Computed values

Cs₂NpSe₆Y₂ [C2/m] by HSE06 => computed energy band gap 2.48 eV